{"compound": "interstitial As at the Σ5 (210)[001] symmetric tilt grain boundary in diamond-cubic Si", "system": "charge 0, one solute atom per 0.99 nm²", "method": "HSE06 hybrid DFT", "remark": "not checked against measurements", "E_seg at the most stable segregation site, relative to an interstitial site in bulk Si (negative if bound) [eV]": -1.78}